Computed values

DFT-r2SCAN run on CoRh2Ru [P4/mmm] finished: density of states within about 0.2 eV of the Fermi level = 0.913 states/eV per atom, mean Fermi velocity = 4.356 10⁵ m/s, spin polarisation near the Fermi level = -30.72 %, largest spin moment on one atom = 2.184 μB
BEEF-vdW run on MnFe2F8 [I-42m], (101) surface, 8.7 Å film (remark: not the ground state) finished: density of states within about 0.2 eV of the Fermi level = 0.397 states/eV per atom, spin polarisation near the Fermi level = -12.65 %, largest spin moment on one atom = 4.544 μB